With SevenNet-0 (machine-learned potential), we obtain for Ag2CdVTe4 in No. 121 (-1.5% strain along [001], no Poisson relaxation) (remark: without LO-TO splitting) a highest Γ-point phonon frequency of 202 1/cm.
Calculations on HfIrAuIn in F-43m with HSE06 hybrid DFT (remark: without LO-TO splitting) yield a highest Γ-point phonon frequency of 147 1/cm.
Calculations on Cu2ZnHfS4 in No. 121 (+0.8% equibiaxial strain in (001)) with DFT (PBEsol) (remark: without LO-TO splitting) yield a highest Γ-point phonon frequency of 366 1/cm.
With DFT (PBEsol), we obtain for ZnSiN2 (zinc silicon nitride) in No. 166 ([0001] axis strained uniaxially by +0.8%) (remark: without LO-TO splitting) a highest Γ-point phonon frequency of 717 1/cm.
Calculations on Au2Ge2BiSb in No. 6 ([001] axis strained uniaxially by -1%) with DFT (PBEsol) (remark: without LO-TO splitting) yield a highest Γ-point phonon frequency of 161 1/cm.
With SevenNet-0+D3(BJ) (machine-learned potential), we obtain for MgAcGeBr in R-3m (remark: without LO-TO splitting) a highest Γ-point phonon frequency of 219 1/cm.
Calculations on hexagonal zirconium monoxide ([1-100] axis strained uniaxially by +1.6%) with DFT (PBEsol) (remark: without LO-TO splitting) yield a highest Γ-point phonon frequency of 523 1/cm.
Calculations on GaAlPSb in No. 25 (+2% equibiaxial strain in (010)) with r2SCAN meta-GGA (remark: without LO-TO splitting) yield a highest Γ-point phonon frequency of 389 1/cm.
Calculations on LaLuSe3 in No. 62 with DFT (PBEsol) (remark: without LO-TO splitting) yield a highest Γ-point phonon frequency of 206 1/cm.
Calculations on LiIrBi2O6 in R3 (-1.2% biaxial strain in the (11-20) plane) with PET-OMat-S (machine-learned potential) (remark: without LO-TO splitting) yield a highest Γ-point phonon frequency of 606 1/cm.
With HSE06 hybrid DFT, we obtain for Cs2AuGaH6 in No. 8 (remark: doubtful: it relaxed to a cell whose proportions differ from the given one's by over 8%; without LO-TO splitting) a highest Γ-point phonon frequency of 2060 1/cm.
With SevenNet-l3i5 (machine-learned potential), we obtain for C3Si in No. 51 (remark: doubtful: it relaxed to a cell whose proportions differ from the given one's by over 8%; without LO-TO splitting) a highest Γ-point phonon frequency of 1123 1/cm.
Calculations on Bi2S2Te in No. 12 with HSE06+D3(BJ) (remark: without LO-TO splitting) yield a highest Γ-point phonon frequency of 258 1/cm.
With DFT (PBEsol), we obtain for BaAgIn6 in No. 123 (remark: without LO-TO splitting) a highest Γ-point phonon frequency of 176 1/cm.
With DFT (PBEsol), we obtain for LiTlCl2 in No. 63 (remark: without LO-TO splitting) a highest Γ-point phonon frequency of 369 1/cm.
With DFT (PBEsol), we obtain for ScTi2PtN in No. 140 (remark: without LO-TO splitting) a highest Γ-point phonon frequency of 563 1/cm.
With DFT (PBEsol), we obtain for InGaSb2 in No. 31 (remark: without LO-TO splitting) a highest Γ-point phonon frequency of 209 1/cm.
Calculations on Bi4Sb2S3 in No. 164 (+2.25% equibiaxial strain in (0001)) with PET-OMat-S+D3(BJ) (machine-learned potential) (remark: without LO-TO splitting) yield a highest Γ-point phonon frequency of 205 1/cm.
With HSE06 hybrid DFT, we obtain for ZrV2C2 in No. 71 (remark: without LO-TO splitting) a highest Γ-point phonon frequency of 698 1/cm.
Calculations on SrZnO2 (strontium zinc oxide) in No. 62 with DFT (PBEsol) (remark: without LO-TO splitting) yield a highest Γ-point phonon frequency of 630 1/cm.
With PET-OMat-S (machine-learned potential), we obtain for Rh3Al2In in No. 123 (remark: without LO-TO splitting) a highest Γ-point phonon frequency of 364 1/cm.
With DFT (PBEsol), we obtain for ZnCdSn2P2As2 in No. 5 ([001] axis strained uniaxially by +2%) (remark: without LO-TO splitting) a highest Γ-point phonon frequency of 320 1/cm.
With r2SCAN meta-GGA, we obtain for Mg4RhAg in No. 123 (at 1.5 gigapascals) (remark: without LO-TO splitting) a highest Γ-point phonon frequency of 349 1/cm.
Calculations on Sc2Co3Ga in No. 166 (at 2.5 gigapascals) with r2SCAN meta-GGA (remark: without LO-TO splitting) yield a highest Γ-point phonon frequency of 353 1/cm.
Calculations on V3GaC2 in P63/mmc with DFT (PBEsol) (remark: without LO-TO splitting) yield a highest Γ-point phonon frequency of 711 1/cm.
Calculations on Co3Ga2Ge2 in No. 71 with PET-OMat-S (machine-learned potential) (remark: without LO-TO splitting) yield a highest Γ-point phonon frequency of 272 1/cm.
With rVV10, we obtain for TeBr3 in No. 8 (remark: without LO-TO splitting) a highest Γ-point phonon frequency of 207 1/cm.
With HSE06 hybrid DFT, we obtain for Nb2CuCS2 in P3m1 (remark: without LO-TO splitting) a highest Γ-point phonon frequency of 646 1/cm.
Calculations on Mg3ZnSe4 in No. 166 with PET-OMAD-S (machine-learned potential) (remark: without LO-TO splitting) yield a highest Γ-point phonon frequency of 316 1/cm.
Calculations on WC-type niobium nitride (at 5 gigapascals) with PET-OMAD-S (machine-learned potential) (remark: without LO-TO splitting) yield a highest Γ-point phonon frequency of 559 1/cm.
With DFT (PBEsol), we obtain for Pb3Sn3S4Se2 in No. 156 ([0001] axis strained uniaxially by -1%) (remark: without LO-TO splitting) a highest Γ-point phonon frequency of 231 1/cm.
Calculations on Sn2As2STe4 in P-3m1 with DFT-LDA (remark: without LO-TO splitting) yield a highest Γ-point phonon frequency of 208 1/cm.